1. amorphous In-Ga-Zn-O (In:Ga:Zn = 3:1:1), O atom (bonded to 2 In, 1 Ga and 1 Zn; to 3 In and 1 Ga without the defect; 3.57 Å from the defect) at interstitial H (charge -1; as a hydroxyl; nearest metals Ga at 2.3 Å, In at 2.5 Å, In at 2.5 Å, In at 2.8 Å and Ga at 2.9 Å): LAK on r2SCAN geometries (remark: such values missed their lab check; a learned potential made the glass; it may ionize in a larger cell; metals trap two of the electrons, and in HSE06 such forms are almost never as stable as charge +1; includes a lasting rearrangement of the glass) ¹⁷O NMR quadrupolar coupling parameter C_Q 1.49 MHz
2. the aqueous cleavage of the Si-O bond of Si(OH)3-OSiH3 (a cluster model of SiO2) by water (helped by ethylenediamine), 3 further explicit waters, etchant at 1 mol/L, associative path: B3LYP-D4/C-PCM (remark: this method missed its lab check) rise in G at 25 °C evaluated between the same two points as the ωB97M-V barrier 48.7 kJ mol⁻¹
3. gas-phase ion-pair formation e⁻ + Hacac → CH3C(CH)OH⁻ + CH3CO⁺ + e⁻, parent molecule: acetylacetone (enol): CCSD(T)//ωB97X-D3(BJ) (remark: not checked against measurements) thermochemical threshold at 0 K 10.40 eV
4. monoclinic (P21/c) Hf0.25Zr0.75O2 with uncompensated vacancies on 3.12% of the O sites, stress-free, one quasi-random Zr24Hf8O62 cell: r2SCAN+rVV10 effective coordination of Hf atoms 6.8, mean bond length around Hf 2.130 angstrom, effective coordination of Zr atoms 6.5, mean bond length around Zr 2.139 angstrom, effective coordination of O atoms 3.4, mean bond length around O 2.137 angstrom
5. N in place of one Ti atom 2.2 Å below the TiN(100) surface, N displaced from the lattice site after relaxation: BEEF-vdW on rescaled rev-vdW-DF2 geometries (remark: the same calculation in rev-vdW-DF2 missed its lab check on pure metals) substitutional incorporation energy (N source: gaseous NH3 minus 3/2 H2, Ti sink: crystalline Ti) 4.87 eV
6. ordered Ga0.25Al0.75P [P-43m, No. 215], substitutional Bi impurity at the P site (BiP), atomically ordered alloy, growth limit most favourable to defect formation, bismuth and phosphorus chemical potentials of 0 and -1 eV, respectively, measured from the elements: r2SCAN with HSE06 band edges (remark: not checked against measurements) energy of formation for net charge +2 with the electron chemical potential at the VBM 0.93 eV, energy of formation for net charge +1 with the electron chemical potential at the VBM 0.88 eV, energy of formation for net charge 0 with the electron chemical potential at the VBM 1.19 eV, formation energy ΔE_f with the Fermi level at the center of the bandgap 1.19 eV
7. single N-for-O substitution in an amorphous oxide with cation composition In:Ga:Zn = 2:1:2, average over sites: HISS (remark: a learned potential made the glass; not checked against measurements, and a related check on crystals missed; a single hole may be bound too weakly) U_eff 0.10 eV
8. amorphous InGaZnO4 (cooled at 3 K/ps), O atom (bonded to 1 In, 1 Ga and 2 Zn; 3.36 Å from the defect) at interstitial H (charge +1; as a hydroxyl; nearest metals Ga at 2.3 Å, Ga at 2.7 Å, In at 2.8 Å, Zn at 2.9 Å and In at 3.0 Å): r2SCAN meta-GGA (remark: such values missed their lab check; a learned potential made the glass; includes a lasting rearrangement of the glass) ¹⁷O NMR quadrupolar coupling parameter C_Q -2.63 MHz, electric-field-gradient (EFG) asymmetry η 0.48
9. pair of neutral Sc and Sr atoms in vacuum, lowest-lying state found, central collision (b = 0), energy in the centre-of-mass frame: scalar-relativistic Hartree-Fock (remark: not checked against measurements) distance of closest approach at 1000 eV 0.562 angstrom, distance of closest approach at 3000 eV 0.3861 angstrom
10. a-HfO2 (6.7 OH/nm²), reaction O-H* + HfCp(NMe2)3 → O-Hf(C5H5)(NMe2)2* + HNMe2 (HfCp(NMe2)3 = (cyclopentadienyl)tris(dimethylamido)hafnium) at a full inhibitor layer of hexafluoroacetylacetone (enol) (bound by Hhfac + OH* → C5HO2F6* + H2O; 2.5 per nm²), supercell area 1.19 nm², p_gas = 10 Pa: transition-state theory on HSE06-D3(BJ)//r2SCAN+rVV10 (remark: not checked against measurements; from a constrained structure, not a true saddle; one patch of a glass that a learned potential made; with estimated vibrations) log10 k_fwd (k_fwd in s⁻¹, adsorbed reactant) at 250 °C -39.4
11. Ti(cyclo[CCHCHCHCH])(CH3)2Cp adsorbed on Al-terminated Al3Ti(110): r2SCAN+rVV10//rev-vdW-DF2 (remark: the same calculation in rev-vdW-DF2 missed its lab check) ΔE_f (vs. Ti(s), CH4(g), H2(g)) 12.27 eV
12. layered hexagonal (held flat) AlN with Gd on 16.7% of the cation sites, clamped to the wurtzite phase's (0001) plane at -1% biaxial strain, one quasi-random Al40Gd8N48 cell: HSE06 on r2SCAN+rVV10 geometries (remark: not checked against measurements) energy relative to the wz film 486.9 meV per formula unit
13. a-SiO2 (4.1 OH/nm²), H2 adsorbed on a full inhibitor layer of acetic acid (bound by AcOH + OH* → C2H3O2* + H2O; 3.4 per nm²), 1.45 nm² surface unit cell: r2SCAN+rVV10 (remark: this method missed its lab check on layers' densities and losses; one patch of a glass that a learned potential made; the slab has a lower form) energy change on adsorption of the intact molecule (negative if bound) -0.10 eV
14. aqueous cleavage of the Si-O bond of Si(OH)3-OB(OH)3⁻ (a cluster model of borosilicate glass) by F⁻, associative pathway, 3 additional explicit waters, etchant concentration 1 mol/L: PBE0-D3(BJ)/SMD//B3LYP-D4 (remark: this method missed its lab check; in ωB97M-V/SMD it lies below a neighboring minimum, so is no barrier from that side; continuum solvation is poor at so high a charge) TS2 free energy referenced to the free reactants (H-transfer step, T = 25 °C) 69.8 kJ mol⁻¹
15. bare Ru(0001) surface, tetrakis(ethylmethylamido)hafnium adsorbed on a full inhibitor layer of ethanol (bound by EtOH → C2H5O* + ½ H2; 5.7 per nm²), less one molecule per cell,, supercell area 1.57 nm², p_gas = 10 Pa: transition-state theory on r2SCAN+rVV10 (remark: not checked against measurements; with estimated vibrations) log10 of the equilibrium fractional coverage by the intact molecule at 250 °C, ignoring reactions -9.8
16. gaseous ZnCl(OSiH3), name: chloro(siloxo)zinc: B2GP-PLYP-D3(BJ)//ωB97X-D3(BJ) (remark: not checked against measurements) vertical IE 11.09 eV, adiabatic IP 10.42 eV, VEA 0.19 eV, EA_adiab 0.99 eV, anion vertical electron detachment energy (VEDE) 2.47 eV
17. antiparallel bilayer HfS2 sliding from AbC AcB to AbC BaC stacking, site order: bottom to top, uppercase = anion: optB86b-vdW (remark: not checked against measurements) lattice constant a (taken from the isolated layer and kept fixed) 3.612 angstrom, shift in the vacuum electrostatic potential step, Δ(V_above − V_below) -92.6 mV, switchable out-of-plane polarization P_2D (half the absolute change in dipole per area) 0.410 pC/m, monolayer C11^2D 84.6 N/m, monolayer C12^2D 14.8 N/m
18. rutile TiO2 with 2 Ti replaced by In and 2 interstitial lithium in a supercell of 8 formula units, most stable of the configurations considered, sp. gr. C2, a ≤ b (ideal rutile axes), single domain at 0 K, cell fixed at its stress-free shape and volume: DFT-LDA (remark: the same calculation in r2SCAN+rVV10 missed its lab check; the cell is polar, so this may be a frozen ferroelectric's response; undoped rutile TiO2 comes out much too soft) effective dielectric constant along the c axis over a ±1 MV/cm field range 71.9, field-induced polarisation along c at 1 MV/cm, stiffer sense 6.14 μC/cm², dielectric energy density at 1 MV/cm along the stiffer of the ±c directions 3.04 J/cm³, field-induced polarisation along c at 1 MV/cm, softer sense 6.41 μC/cm², c-axis energy storage density (ESD) at 1 MV/cm for the softer polarity 3.22 J/cm³
19. pair of neutral As and Mo atoms in vacuum, lowest-lying state found, central collision (b = 0), energy in the centre-of-mass frame: scalar-relativistic LDA (remark: not checked against measurements) distance of closest approach at 1 eV 1.728 angstrom, distance of closest approach at 3 eV 1.674 angstrom, distance of closest approach at 10 eV 1.547 angstrom, distance of closest approach at 30 eV 1.361 angstrom, distance of closest approach at 100 eV 1.100 angstrom, distance of closest approach at 300 eV 0.855 angstrom
20. polar orthorhombic Hf0.5Zr0.5O2 with Sn substituting for 6.25% of the cations, zero stress, single Hf15Zr15Sn2O64 SQS, single domain, axis 1 ∥ long axis, axis 3 ∥ P (fluorite reference): HSE06 hybrid DFT (remark: not checked against measurements) e33 -1.83 C m⁻², e31 -2.86 C m⁻², e32 -1.90 C m⁻², e15 -0.47 C m⁻², e24 0.48 C m⁻²
21. gaseous FeH2(CO)2, name: dicarbonyldihydridoiron: B2GP-PLYP-D3(BJ)//ωB97X-D3(BJ) (remark: not checked against measurements; spin-contaminated) VEA 1.45 eV, anion vertical electron detachment energy (VEDE) 2.04 eV
22. (10-10) surface of fluorinated wurtzite-type ZnO, 11.9 F atoms/nm², top Zn atom (originally bonded to 4 F and 1 O) carrying 2 Br (the surface has 2 F fewer), surface unit cell of 1.34 nm²: r2SCAN+rVV10 (remark: a state may be metastable; the surface is metastable, as it has a lower form) Bader partial charge on the zinc atom 1.24 e, total ligand charge from Bader analysis -0.98 e, outward shift of the Zn atom 0.09 angstrom, shortest zinc–surface bond length 1.99 angstrom, number of bonds still linking the Zn atom to the surface 3
23. gas-phase dissociation Mo(NtBu)2Br⁺ → Mo(NtBu)2 + Br⁺: ωB97M-V//ωB97X-D3(BJ) (remark: not checked against measurements; a ground state's spin is unsure) reaction energy for dissociation at 0 K 8.45 eV
24. gaseous CaH2, name: calcium dihydride: binary-encounter-Bethe (BEB) theory on Hartree-Fock orbitals with an ωB97M-V threshold (remark: not checked against measurements) maximum of the total ionization cross section σ_ion(E) for electron collisions 6.01 Å², E(σ_max) for electron-impact ionization 40 eV